DFT (PBEsol) gives L12 PtAu3 (-0.5% uniaxial strain along [111]) a volume of 16.7 Å³ per atom.